Q: What does LAK on r2SCAN geometries give for an O atom (bonded to 2 In and 1 Ga; to 1 In, 1 Ga and 1 Zn without the defect; 3.77 Å from the defect) at interstitial H (charge +1; as a hydroxyl; nearest metals In at 2.6 Å, In at 2.7 Å, Ga at 3.0 Å, Ga at 3.1 Å and Zn at 3.1 Å) in low-density amorphous InGaZnO4 (5.24 g/cm³) (remark: such values missed their lab check; a learned potential made the glass)?
A: The oxygen-17 quadrupolar coupling C_Q is -2.54 MHz.